| formula | symmetry | case | theory | result |
|---|---|---|---|---|
| Zr2H3S2 | #160 | spin-orbit: if heavy | isotropic Eliashberg theory in r2SCAN | Tc (iso. Eliashberg, r2SCAN, incl. any SOC correction) 25.5 K |
| Ti4NbTe4 | #87 | spin-orbit: if heavy | Eliashberg theory (on r2SCAN's linear response, with PBEsol's spin-orbit correction) | Tc (iso. Eliashberg, r2SCAN, incl. any SOC correction) 0.4 K; anisotropic Eliashberg Tc with the r2SCAN functional (incl. SOC correction, if any) 0.5 K; electron-phonon mass enhancement parameter λ at the r2SCAN level, after any spin-orbit coupling correction 0.43; logarithmic average phonon frequency ω_log in r2SCAN, including any spin-orbit correction 15.6 meV; Sommerfeld coefficient γ (r2SCAN, SOC-corrected where applicable) 20.89 mJ/(mol K²); clean-limit London penetration depth (r2SCAN, with any spin-orbit correction) 113 nm |
| LiAuIn | #194 | spin-orbit: if heavy | Eliashberg theory (on r2SCAN's linear response, with PBEsol's spin-orbit correction) | Tc (iso. Eliashberg, r2SCAN, incl. any SOC correction) 0.4 K; anisotropic Eliashberg Tc with the r2SCAN functional (incl. SOC correction, if any) 0.5 K; λe-ph 0.48; logarithmic average phonon frequency ω_log 8.1 meV; Sommerfeld coefficient γ (r2SCAN, SOC-corrected where applicable) 2.97 mJ/(mol K²); clean-limit London penetration depth (r2SCAN, with any spin-orbit correction) 34 nm |
| Nb4CoGe | #124 | spin-orbit: if heavy | isotropic Eliashberg theory in r2SCAN | Tc (iso. Eliashberg, r2SCAN, incl. any SOC correction) 3.6 K |
| VWTc2 | #225 | spin-orbit: if heavy | Eliashberg theory (on r2SCAN's linear response, with PBEsol's spin-orbit correction) | Tc (iso. Eliashberg, r2SCAN, incl. any SOC correction) 8.6 K; anisotropic Eliashberg Tc with the r2SCAN functional (incl. SOC correction, if any) 9.0 K; electron-phonon mass enhancement parameter λ at the r2SCAN level, after any spin-orbit coupling correction 0.78; logarithmic average phonon frequency ω_log in r2SCAN, including any spin-orbit correction 21.7 meV; Sommerfeld coefficient γ (r2SCAN, SOC-corrected where applicable) 13.83 mJ/(mol K²); clean-limit London penetration depth (r2SCAN, with any spin-orbit correction) 45 nm |
| RbMnN2 | #227 | - | isotropic Eliashberg theory in r2SCAN | Tc (iso. Eliashberg, r2SCAN, incl. any SOC correction) 14.1 K |
| Nb3C | Pmmn | - | isotropic Eliashberg theory in r2SCAN | Tc (iso. Eliashberg, r2SCAN, incl. any SOC correction) 0.2 K |
| Ti3VN3 | #8 | spin-orbit: if heavy | isotropic Eliashberg theory in r2SCAN | Tc (iso. Eliashberg, r2SCAN, incl. any SOC correction) 0.6 K |